Formula & Symmetry & System & Functional & Remark & Result \\
\hline
Mg3Pd2AuGa3 & P-62m, No. 189 & - & PBEsol & doubtful & density of states N(E) averaged over approximately EF ± 0.4 eV 0.307 states/eV per atom \\
BaLaPd2As2 & P-3m1, No. 164 & neutral Ba monovacancy (VBa), 24-atom host supercell, chemical potentials taken from the elemental phases & BEEF-vdW & doubtful: it includes the strain energy of another functional's geometry & formation energy E_f 3.77 eV \\
ScPd6Ga2(010) slab & C2/m, No. 12 & 6.7 Å thick film & r2SCAN & - & calculated band gap 0.00 eV \\
Ti2Si & P-62m, No. 189 & - & r2SCAN & - & enthalpy of formation -0.72 eV per atom \\
ordered In0.25Ga0.25Al0.5N & P-42c, No. 112 & Mg on the In site (MgIn), site fraction 1/4 & HSE06 & - & calculated widest gap in the density of states around EF 2.743 eV; calculated HOMO-LUMO gap 0.000 eV; net spin magnetisation per cell 1 μ_B; largest atomic spin magnetic moment 0.212 μ_B \\
LaZrCu(001) slab & Cmcm, No. 63 & 9.9 Å thick film & r2SCAN & - & work function 3.37 eV \\
HfAuIn & Cmcm & (001) surface, 8.4 Å film & PBEsol & - & density of states N(E) averaged over approximately EF ± 0.2 eV 0.592 states/eV per atom \\
Zn4In4PO9 & Cm & far pair & PBEsol+D3(BJ) & - & net spin magnetisation per cell 1.995 μ_B; largest atomic spin magnetic moment 0.588 μ_B \\
Fr2NbSeBr5(100) slab & I4mm, No. 107 & 3.8 Å thick film & HSE12 & - & calculated Eg^dir 2.999 eV \\
Au6AgSn8 & R-3 & (0001) surface, 12.5 Å film & N12 & - & density of states N(E) averaged over approximately EF ± 0.2 eV 0.452 states/eV per atom \\
In5NP3Sb & Cm & - & HSE06 & - & calculated band gap 0.00 eV \\
CsKS & P4/nmm & (100) surface, 10.1 Å film & HSE06 & - & surface energy σ 0.21 J m-2 \\
HfZr2Ga2 & P4/mbm & (100) surface, 10.8 Å film & r2SCAN & - & work function 3.75 eV \\
Sc2HfIn3 & P4/mmm, No. 123 & - & r2SCAN & - & mean atomic volume 21.9 A^3/atom \\
MnSbTe & P21/c, No. 14 & - & PBEsol & - & unit-cell edge length a 6.589 Å; b lattice parameter 6.455 Å; c lattice constant 6.576 Å; density 8.062 g cm⁻³; mean NN distance 2.557 Å; conventional unit cell angle β 116.3 deg \\
ordered Sn0.25Si0.75 & Pm, No. 6 & neutral Si monovacancy (VSi) (site 9 of 9), 24-atom host supercell & HSE12s & - & density of states N(E) averaged over approximately EF ± 0.4 eV 0.139 states/eV per atom \\
Pt2NiAg & R-3m & - & r2SCAN+rVV10 & doubtful: it includes the strain energy of another functional's geometry & enthalpy of formation -0.08 eV per atom \\
Sc3Ru2Co & P4/mmm, No. 123 & - & MACE-MPA-0 (machine-learned potential) & without LO-TO splitting & highest Γ-point phonon frequency 259 1/cm \\
keatite (SiO2) & - & Fe on the Si site (FeSi) (site 1 of 2), site fraction 1/12 & HLE17 & doubtful: the run may have ended in a false, metastable or unconverged electronic or spin state & net spin magnetisation per cell 2 μ_B; largest atomic spin magnetic moment 2.034 μ_B \\
AuCu2SiS4 & I-42m, No. 121 & - & PBEsol & - & C33 110.5 GPa; C44 35.95 GPa; isotropic Poisson ratio (VRH) 0.365; polycrystalline P-wave velocity 4.853 km s⁻¹; transverse wave speed cT in a polycrystalline solid 2.234 km s⁻¹; Debye temperature from elastic constants 285.5 K \\
Sc5GaN6 & C2/m & (010) surface, 9.4 Å film & r2SCAN & - & VBM depth below vacuum 3.67 eV \\
CrGe & - & (10-10) film, about 12 Å thick, with Ga for the outermost Ge & HSE06 & - & work function 4.47 eV \\
tetradymite-type Bi2Te2Se & - & Re on the Bi site (ReBi), site fraction 1/14 & r2SCAN+rVV10 & doubtful & energy of substitution 2.40 eV \\
Y5Ru4Ni(101) slab & P4/mmm, No. 123 & 13.2 Å thick film & PBEsol & - & surface energy σ 2.01 J m-2 \\